DFT results

lanthanum arsenate (space group I4_1/amd); DFT (PBEsol); E_form -2.45 eV per atom [expt.: LaAsO4 (P21/c): formation enthalpy -1556.9 kJ/mol, or -2.6894 eV/atom (298 K)]
CoBiS4 (space group C2/m); vdW-DF2; Hill shear modulus 13.23 GPa; E_Hill 35.54 GPa; polycrystalline Poisson's ratio ν (Hill average) 0.343